DFT results

Task: estimate the r²SCAN result for triclinic Lu₅ScWO₁₂ (lutetium scandium tungsten oxide) [No. 1].
Answer: minimum optical phonon frequency ω_min at the Γ point (imaginary modes negative) 83.64 cm⁻¹, average ε∞ 4.441 and n∞ (orientational average) 2.107

Q: What does HSE give for cubic intermetallic MgScCu₂ [No. 225] (under biaxial strain of +2% in the (111) plane)?
A: The minimum optical phonon frequency ω_min at the Γ point (imaginary modes negative) is 78.48 cm⁻¹.

Q: What does HSE give for tetragonal ordered Cs₀.₅K₀.₅CdCl₂Br [No. 139]?
A: The computed electronic band gap is 2.61 eV.

Task: estimate the LAK result for monoclinic ordered Si₀.₅Sn₀.₂₅Ge₀.₂₅ [No. 9] (-1% uniaxial deformation along [001]).
Answer: cell volume per atom 24.7 Å^3/atom

Q: What does MACE-MPA-0 (machine-learned potential) give for Rb2MnI4 [I4/mmm]?
A: The cell volume per atom is 45.0 Å^3/atom.

Q: What does GGA-PBEsol give for orthorhombic intermetallic Sc₂AuAl₃ [No. 25]?
A: The DOS near EF (about ±0.2 eV) is 0.581 states/eV per atom, the isotropic shear modulus μ (Hill approximation) is 65.05 GPa, the Hill Young's modulus EH is 159.7 GPa, the isotropically averaged Drude plasma energy is 4.054 eV, the orientationally averaged ρλ figure of merit is 14.25 10⁻¹⁶ Ω m² and the Poisson's ratio (Hill) is 0.228.

Task: estimate the GGA-PBEsol result for cubic intermetallic ScTiMn₄ [No. 216] (under biaxial strain of -3% in the (111) plane, other dimensions fixed) (remark: without LO-TO splitting).
Answer: highest phonon wavenumber at q = 0 (without LO–TO splitting) 422 cm⁻¹

Task: estimate the PET-OMAD-S (machine-learned potential) result for orthorhombic intermetallic V₅Ag [No. 65].
Answer: E_form 0.15 eV atom⁻¹

Task: estimate the mBEEF result for trigonal NbMoGe₂ (niobium molybdenum germanide) [No. 156].
Answer: DOS near EF (about ±0.2 eV) 0.510 states/eV per atom

Q: What does GGA-PBEsol give for Cu5Si [P-62m] (-3% uniaxial strain along [11-20]) (remark: without LO-TO splitting)?
A: The highest phonon wavenumber at q = 0 (without LO–TO splitting) is 296 cm⁻¹.

Task: estimate the GGA-PBEsol result for AgCuZn2 [P63/mmc].
Answer: DOS near EF (about ±0.2 eV) 0.361 states/eV per atom

Q: What does r2SCAN+D4 give for Lu3CuO6 [P-1]?
A: The computed electronic band gap is 0.65 eV.